{"compound": "Ru_6 on tetragonal W2N (β-Mo2N type), clean (001) surface", "system": "adsorption only, no surface reaction", "method": "PBEsol", "remark": "the same calculation in r2SCAN+rVV10 missed its lab check; a larger cell may hold a lower, longer shape; rests on an intact structure that is metastable against reacting with the surface; the surface is metastable, as it has a lower form; the flat form isn't level", "energy of the heaped or upright form less the flat-lying form [eV]": 0.13}
{"compound": "H-covered Si(001)-2×1", "system": "reaction BCl3(g) + H* → BCl2* + HCl(g) (exchange with a surface group; the two bonds swap partners) at a surface Ge atom next to Ge, 2.36 nm² surface cell", "method": "r2SCAN+rVV10", "remark": "not checked against measurements", "binding energy before reaction (negative if bound) [eV]": -0.26, "E_rxn (separated products vs. separated reactants) [eV]": 0.53, "pre-desorption reaction energy, from separated reactants to adsorbed products [eV]": 0.38, "product desorption energy [eV]": 0.16}